Q: What does r2SCAN+rVV10 give for acetic acid adsorbed on bare AlN(10-10) (coverage 1.08 per nm², reacted: split into C2H3O2 (on Al) and H (on N), 1 O-H bond opened) (remark: not checked against measurements; other products may be lower)?
A: The reactive adsorption energy from the gas (negative if exothermic) is -4.76 eV.

Task: estimate the ωB97M-V//r2SCAN+rVV10 result for SiMe3(NMe2) adsorbed on hydroxylated anatase TiO2(001), with 4.7 terminal OH per nm² (coverage 0.78 per nm², reacted: SiC5H16N (with H from the surface, unbound)) (remark: not checked against measurements; the real surface's reconstruction is left out; other products may be lower).
Answer: reactive adsorption energy from the gas (negative if exothermic) -1.28 eV

Q: What does r2SCAN+rVV10 give for GaMe3 adsorbed on Ge(100)-(2×1), with one Cl on each dimer atom (coverage 0.78 per nm², reacted: split into GaC2H6Cl (with Cl from the surface, unbound) and CH3 (on Ge), 1 Ga-C bond opened) (remark: not checked against measurements; other products may be lower)?
A: The reactive adsorption energy from the gas (negative if exothermic) is -1.51 eV.

Task: estimate the HSE06-D3//r2SCAN+rVV10 result for EtSH adsorbed on dried amorphous SiO2, with strained, exposed Si and 1.4 free OH per nm² (coverage 0.69 per nm², reacted: split into C2H5S (on Si) and H (on O), 1 S-H bond opened) (remark: the same calculation in r2SCAN+rVV10 missed its lab check; one small patch, and a learned potential made the glass; the surface is metastable, as it has a lower form; other products may be lower).
Answer: reactive adsorption energy from the gas (negative if exothermic) -1.32 eV